{"formula": "adsorbate-free Al(111)", "case": "C atom (in CH3; bonded to 3 H, and to Al of the surface) of the adsorbed product of the step AlMe3 → AlMe2* + Me*, adsorption density 0.91 nm⁻²", "xc": "RPBE ΔSCF on r2SCAN+rVV10 geometries", "remark": "its lab check passed, but had no case like this; the product may have lower forms", "C 1s binding energy (referenced to the Fermi level, calibrated to one measured line) [eV]": 283.15}
{"formula": "rutile TiO2 with 1 In for Ti and 1 F for O in 16 formula units", "case": "lowest arrangement found, stress-free, space group Cm, the ideal rutile cell's axes a ≤ b, single domain at 0 K and fixed strain", "xc": "PBEsol", "remark": "the same calculation in r2SCAN+rVV10 missed its lab check; a very soft mode makes the permittivity uncertain along one axis; functionals disagree on how polar it is; the cell is polar, so this may be a frozen ferroelectric's response; undoped rutile TiO2 comes out much too soft", "average static dielectric constant": 570, "static dielectric constant along a": 302, "static εr along b": 302, "static dielectric constant along c": 1100}
{"formula": "interface-adjacent O vacancy in the SiO2/4H-SiC(1-100) heterostructure", "case": "a-SiO2 side, 4.4 Å from interface 1, site with 2 Si nearest neighbors", "xc": "TASK", "remark": "one site in one model; the same calculation in HSE06 missed its lab check", "U_eff = E(q+1) + E(q−1) − 2E(q) at q = +1 [eV]": -1.35}
{"formula": "otherwise Cl-terminated Ge(001)-(2×1)", "case": "reaction SiH3Cl(g) → SiH2Cl* + H* (dissociative adsorption) at the two atoms of one dimer (bare Ge and bare Ge), A = 2.56 nm² per surface cell", "xc": "r2SCAN+rVV10", "remark": "this method missed its lab check on barriers", "activation energy from the adsorbed state [eV]": 0.56, "ETS − E(separated reactants) [eV]": -0.06, "Ea,rev [eV]": 1.73}
{"formula": "shorted capacitor of wurtzite Al0.67Sc0.33N (0001) on Pt(111) and under Hf-ended HfN(111)", "case": "8 cation planes thick, ordered alloy with zigzag chains of the rarer cation, fcc Pt and rock-salt HfN strained to fit the film, abrupt single-domain model, polarized away from the top interface", "xc": "RPBE on r2SCAN+rVV10 geometries", "remark": "the same calculation in HSE06 missed its lab check", "Φn (P pointing away from the interface) [eV]": 0.78, "EC − EF at the interface that the polarisation points towards [eV]": 2.03, "Φp (P pointing away from the interface) [eV]": 2.28, "hole Schottky barrier height with polarization pointing toward the interface [eV]": 1.03}
{"formula": "gas-phase abstraction Ru(EtCp)2 + F → Ru(cyclo[C(CHCH3)CHCHCHCH])(EtCp) + HF", "xc": "ωB97M-V//ωB97X-D3(BJ)", "remark": "this method missed its lab check on transition metals' reaction enthalpies", "reaction enthalpy ΔHr (298 K) [kJ mol⁻¹]": -181.7, "Gibbs free energy of the products relative to the reactants at 100 °C and 1 bar [kJ mol⁻¹]": -194.2, "Gibbs free energy of the products relative to the reactants at 200 °C and 1 bar [kJ mol⁻¹]": -197.7, "Gibbs free energy of the products relative to the reactants at 300 °C and 1 bar [kJ mol⁻¹]": -201.1, "Gibbs free energy of the products relative to the reactants at 400 °C and 1 bar [kJ mol⁻¹]": -204.6}
{"formula": "monoclinic zirconium oxide", "case": "As-on-O substitution, 3-fold Zr-coordinated O site, mean distance 2.09 Å, total magnetic moment 1 μB for q = 0 and 0 μB for q = -1", "xc": "HISS", "remark": "it has rearranged away from the named sites; one charge is never the lowest (negative U); such barriers missed their lab check, and real ones can be far lower", "classical e⁻ capture barrier (CCD curve crossing, q_initial = 0) [eV]": 0.37, "nonradiative electron capture barrier in the Marcus approximation, charge state 0 before capture [eV]": 0.37}
{"formula": "ordered Hf0.5Zr0.5O2", "sg": "No. 7", "case": "Si-Al pair (Si_Hf–Al_Zr), polar orthorhombic phase, Hf and Zr in alternate (001) planes, charge 0, spin 1/2, about C1 symmetry, nucleus: Al with 6 O at 1.91 to 2.12 Å, part of the defect, 4.34 Å from the atom with the most spin", "xc": "HSE06", "remark": "a lower, rearranged state exists; the isotropic part lacks core polarization", "isotropic hyperfine parameter a for ²⁷Al [MHz]": -0.20, "²⁷Al anisotropic hyperfine constant b (A∥ = a + 2b) [MHz]": 0.22}
{"formula": "S diffusion along the coincidence interface of Rh(111) with N-terminated WC-type TaN(0001)", "case": "near-coincidence 16:13 cell, rotated through 13.9°, TaN layer under 1.5% and 1.5% in-plane strain", "xc": "PBEsol", "remark": "the same calculation in r2SCAN missed its lab check; an idealized interface", "migration energy of the substitutional sulfur–rhodium vacancy complex along [-101] [eV]": 1.83, "migration energy of the substitutional sulfur–rhodium vacancy complex along [1-21] [eV]": 1.83}
{"formula": "4H-carborundum", "sg": "No. 186", "case": "Zn-on-Si substitution, Si_h site, net magnetic moment 3 μB when the charge is +1 and 2 μB when it is 0", "xc": "HSE06", "remark": "the spin is unsure", "configuration coordinate displacement ΔQ for the +1/0 transition [amu^½ Å]": 0.91, "maximum ionic displacement between the +1 and 0 charge states [Å]": 0.08}
{"formula": "Ru substitution for Si at the (113) TB of C54 TiSi2", "case": "in place of one silicon atom 0.6 Å off the boundary plane, one impurity atom per 0.72 nm², indexed with a < b < c", "xc": "r2SCAN", "remark": "not checked against measurements", "segregation energy E_seg (zero: solute substituting in bulk TiSi2, negative: bound) [eV]": -2.44}
{"formula": "monoclinic HfO2(001) hydroxylated to 7.6 bridged OH groups/nm²", "case": "N atom (in C7H12HfNO; bonded to 2 C and Hf, and to Hf of the surface) of the adsorbed product of the step O-Hf(C5H5)(NMe2)2* + H2O → O-Hf(C5H5)(NMe2)(OH)* + HNMe2 (earlier: HfCp(NMe2)3 binds at O-H and loses NMe2 as HNMe2), adsorption density 0.95 nm⁻²", "xc": "r2SCAN+rVV10", "remark": "the product may have lower forms", "r(N-C) [Å]": 1.46, "r(N-Hf) [Å]": 2.40, "d(N–Hf_surf) [Å]": 2.42, "height along the surface normal, measured from the adsorbate-free slab's topmost heavy atom [Å]": 1.3}
{"formula": "Ga7AlAs8", "sg": "F-43m", "case": "Re on Ga's site, an ordered alloy, on the 4a site with 4 As neighbours at a mean 2.46 Å", "xc": "DD-RSH-CAM", "remark": "spin-orbit coupling matters here, and is left out; less sure for a partly filled d or f shell; a charge may not be stable", "trap level Et − Ev (0/-) [eV]": 1.62, "trap depth Ec − Et (0/-) [eV]": 0.09}
{"formula": "uncoated RuAl(110) substrate", "case": "ordered monolayer of the carboxylic acid C13H10O2 (R-COOH → RCOO* + ½ H2, R = biphenyl-4-yl), 3.99 molecules/nm², 2 per cell", "xc": "optB88-vdW on rev-vdW-DF2 geometries", "remark": "not checked against measurements; r2SCAN+rVV10's magnetism here may be an artefact; noisy by about 0.05 eV", "work function of the bare surface [eV]": 4.91}
{"formula": "interstitial Au solute atom in hydrogen-containing amorphous silicon nitride (SiN:H, 20% H)", "case": "q = -1, midgap Fermi level, mean over the most stable site in each supercell", "xc": "r2SCAN", "remark": "not checked against measurements; the glass is a bond-switching model", "E_sol vs. bulk Au [eV]": 1.28, "solution energy relative to a free Au atom [eV]": -2.15}
{"formula": "otherwise clean Si(001)-(2×1)", "case": "reaction AlCl2* → AlCl* + Cl* (decomposition of an adsorbed fragment; the group's Cl moves to a surface Si atom that is three or more bonds from its site) at neighbouring atoms of two dimers in one row (Si-AlCl2 and Si-Cl), in-plane supercell area of 2.36 nm²", "xc": "HSE06-D3(BJ)//r2SCAN+rVV10", "remark": "its k-points omit Γ, so the gap may be too wide; the surface rearranged as it relaxed", "theoretical E_gap (thin slab, incl. surface states, before reaction) [eV]": 0.91, "slab HOMO energy vs. vacuum before reaction [eV]": -5.75, "energy of the slab's lowest unoccupied state relative to the vacuum level before reaction [eV]": -4.83, "theoretical thin-slab band gap including surface states at the transition state [eV]": 1.02, "theoretical thin-slab band gap including surface states with the products adsorbed [eV]": 1.03}
{"formula": "amorphous SiO2 with 4.1 nm⁻² Si-CH3", "case": "one impact of a neutral 15 eV Ar atom, incident along the normal, on a line that passes 0.98 Å from H 1.2 Å above the top and 1.54 Å from H 1.4 Å above the top, slab at 0 K", "xc": "r2SCAN", "remark": "not checked against measurements; a longer run might end differently; one trajectory, not a mean; a learned potential made the glass; too near zero to tell its sign", "lasting energy change of the relaxed slab holding the Ar and whatever left it, at rest, relative to the untouched slab and the free projectile [eV]": 0.10}
{"formula": "amorphous Ga-Zn oxide (Ga:Zn = 5:1)", "case": "O atom (bonded to 3 Ga; 3.77 Å from the defect) at interstitial H (charge -1; as a hydroxyl; nearest metals Ga at 2.4 Å, Ga at 2.6 Å, Zn at 2.6 Å, Ga at 2.7 Å and Zn at 2.9 Å)", "xc": "r2SCAN", "remark": "such values missed their lab check; a learned potential made the glass; metals trap two of the electrons; includes a lasting rearrangement of the glass", "C_Q(¹⁷O) [MHz]": 6.16, "quadrupolar asymmetry parameter ηQ": 0.09}
{"formula": "a-In–Ga–Zn–O with cation ratio In:Ga:Zn = 2:1:2", "case": "H atom (neighbours In at 1.87 Å (which has 5 O), Zn at 1.93 Å (4 O); nearest O at 2.58 and 2.66 Å) at an O vacancy holding one H (charge -1; as H on metal; the missing O was bonded to 1 In, 1 Ga and 1 Zn; nearest metals Ga at 1.8 Å, Zn at 1.9 Å, Zn at 2.5 Å, In at 2.7 Å and Ga at 3.6 Å)", "xc": "HSE06 on r2SCAN geometries", "remark": "such values missed their lab check, which had only other elements; a learned potential made the glass; it may ionize in a larger cell; metals trap two of the electrons, and in HSE06 such forms are almost never as stable as charge +1", "quadrupolar coupling C_Q(²H) [MHz]": 0.034, "quadrupolar asymmetry parameter ηQ": 0.77}
{"formula": "amorphous In-Ga-Zn oxide (In:Ga:Zn = 3:1:1)", "case": "nearest metal to an H on metal at an O vacancy holding one H (charge +1)", "xc": "LAK on r2SCAN geometries", "remark": "such values missed their lab check; a learned potential made the glass", "absolute ⁶⁷Zn C_Q (mean of 6 sites where that metal is Zn) [MHz]": 19.2, "smallest absolute ⁶⁷Zn NQCC (C_Q) of 6 sites with Zn in that position [MHz]": 9.0, "maximum magnitude of the ⁶⁷Zn quadrupolar coupling constant C_Q over 6 sites where that atom is Zn [MHz]": 31.8, "standard deviation (1σ) of the magnitude of the ⁶⁷Zn quadrupolar coupling constant C_Q over 6 Zn sites [MHz]": 8.1}
{"formula": "reaction AlCpI* → AlI* + (Cp)* on Al/Cu-terminated η2-CuAl(001) (axes b < c < a)", "xc": "optB88-vdW//rev-vdW-DF2", "remark": "this method puts whole depositions too far uphill; an adsorbate has partly split", "ΔE_rxn (species adsorbed separately) [eV]": -0.37}
{"formula": "(0001)-oriented wurtzite Al0.67Sc0.33N between shorted (110)-oriented molybdenum electrodes", "case": "8 cation planes thick, ordered alloy with zigzag chains of the rarer cation, bcc Mo strained to fit the film, single domain, with Mg in place of all the outermost cations at its top interface, polarized away from the top interface, planes counted from the interface that the polarization points away from", "xc": "r2SCAN+rVV10", "remark": "not checked against measurements", "average cation charge from Bader analysis in cation layer 1 [e]": 1.67, "average cation charge from Bader analysis in cation layer 2 [e]": 2.23, "average cation charge from Bader analysis in cation layer 3 [e]": 2.24, "average cation charge from Bader analysis in cation layer 4 [e]": 2.24, "average cation charge from Bader analysis in cation layer 5 [e]": 2.24, "average cation charge from Bader analysis in cation layer 6 [e]": 2.24}
{"formula": "InN in the P63mc structure containing 4.5×10²⁰ germanium impurities per cubic centimeter on 1.39% of the indium lattice positions", "case": "non-SOC calculation, ordered array of neutral impurities, host at its undoped r2SCAN lattice constants", "xc": "TASK on r2SCAN geometries", "remark": "the same calculation in HSE06 missed its lab check", "theoretical band gap change of the undoped host at the same electron concentration in a jellium background [eV]": -0.024, "increase in the absorption threshold energy on adding the same number of electrons to the undoped host in jellium [eV]": 1.263, "optical mass m_opt with the donors replaced by host atoms and jellium at the same free-electron count [m_0]": 0.307, "unscreened Drude plasma energy with the dopants replaced by jellium at the same free-electron density [eV]": 1.41}
{"formula": "the reaction Rh(MeCp)(chd)* → Rh(cyclo[C(CH2)CHCHCHCH])(chd)* + H* on Rh(211) precovered with 11.2 H per nm²", "case": "1.78 nm² cell, chd: 1,3-cyclohexadiene", "xc": "rev-vdW-DF2", "remark": "the saddle has no imaginary mode on a rigid slab", "C-H bond length in the transition state (breaking bond) [Å]": 1.71, "q_Bader(ads) at the TS [e]": 0.09, "zero-point energy correction to the forward activation energy [eV]": -0.11}
{"formula": "the reaction Al(N(CH3)2)* + H* → Al* + HN(CH3)2* on Al-terminated Ni2Al3(10-11)", "xc": "r2SCAN+rVV10//rev-vdW-DF2", "remark": "this method puts whole depositions too far uphill", "ΔE_rxn (species adsorbed separately) [eV]": 0.18}
{"formula": "reaction of H3PO4 with MoO2(OH)–OMoO2OH (model compound for MoO3) that cleaves the Mo–O linkage in aqueous solution", "case": "extra explicit waters: 2, etchant: 1 M, path: new group binds to the metal first", "xc": "r2SCAN-D4/SMD//B3LYP-D4", "remark": "this method missed its lab check; a lower path may exist; the metal has fewer neighbors than in many solids, so may react far more easily than its film; the metal may hold too few waters; ωB97M-V's barriers on metals are below measured ones; forms with a further bridge, which can be much lower, were left out", "Gibbs free energy barrier at 25 °C (largest rise from the reactants or any preceding minimum) [kJ mol⁻¹]": 30.3, "base-10 logarithm of the per-bond Eyring rate in s⁻¹ at 25 °C and an etchant concentration of 1 mol L⁻¹": 7.5}
{"formula": "YAl3N4 (yttrium aluminum nitride)", "sg": "No. 8", "case": "Au-on-Y substitution, chemically ordered alloy", "xc": "r2SCAN", "dNN(Au–N) at q = +2 [Å]": 2.02, "Au off-site displacement, q = +2 [Å]": 0.89, "dNN(Au–N) at q = 0 [Å]": 2.12, "Au off-site displacement, q = 0 [Å]": 0.16, "dNN(Au–N) at q = -2 [Å]": 2.09, "Au off-site displacement, q = -2 [Å]": 0.55}
{"formula": "wurtzite aluminium nitride", "case": "Sc-Li pair (Sc_Al–Li_Al), charge -2, atom: N with 2 Al at 1.80 Å, 1 Sc at 1.96 Å and 1 Li at 2.05 Å, 2.0 Å from the defect", "xc": "r2SCAN ΔSCF", "remark": "such values missed their lab check", "change in nitrogen 1s binding energy from its perfect-crystal value [eV]": -2.34, "initial-state contribution to the N 1s core-level shift relative to the perfect crystal [eV]": -2.08, "screening contribution to the N 1s binding-energy shift with respect to the pristine crystal [eV]": -0.26}
{"formula": "SiF3-Si(SiH3)(GeH3)2/OH⁻ etch reaction (SiGe cluster model, Si-Si bond breaking, aqueous)", "case": "3 additional explicit water molecules, 1 M etchant, associative mechanism", "xc": "LC-ωPBE-D3(BJ)/SMD//B3LYP-D4", "remark": "this method missed its lab check", "Gibbs free energy barrier at 25 °C (largest rise from the reactants or any preceding minimum) [kJ mol⁻¹]": 65.5, "base-10 logarithm of the per-bond Eyring rate in s⁻¹ at 25 °C and an etchant concentration of 1 mol L⁻¹": 1.3}
{"formula": "hydroxylated wurtzite ZnO(10-10), with 3.0 terminal OH, 3.0 bridging OH and 3.0 H2O per nm²", "case": "C atom (in C5H5Mg; bonded to H, 2 C and Mg; one of 5 alike) of the adsorbed product of the step O-H* + MgCp2 → O-Mg(C5H5)* + CpH, coverage 0.75 per nm²", "xc": "PBEsol ΔSCF on r2SCAN+rVV10 geometries", "remark": "its lab check passed, but had no case like this; the product may have lower forms", "C 1s binding energy (referenced to the vacuum level of the adsorbate-free surface, calibrated to one measured line) [eV]": 288.31}
{"formula": "the reaction HfF4* + SiCl3* → HfF3* + SiCl3F* on Si-terminated HfSi(210) (axes b < c < a)", "xc": "harmonic transition-state theory on RPBE//rev-vdW-DF2", "remark": "further bonds break past the saddle", "log10 of the forward rate coefficient in s⁻¹ per surface site at 200 °C, for unit coverages of the reactants": -4.0, "log10 of the forward rate coefficient in s⁻¹ per surface site at 300 °C, for unit coverages of the reactants": -1.0, "log10 of the forward rate coefficient in s⁻¹ per surface site at 400 °C, for unit coverages of the reactants": 1.0, "log10 kb (s⁻¹ per site, unit coverages) at 300 °C": 12.8}
{"formula": "H atom transfer from adsorbed AlH(CH3)2 to the Al-terminated NiAl(100) surface, leaving Al(CH3)2*", "xc": "r2SCAN+rVV10//rev-vdW-DF2", "remark": "this method puts whole depositions too far uphill", "ΔE_rxn (species adsorbed separately) [eV]": -0.07}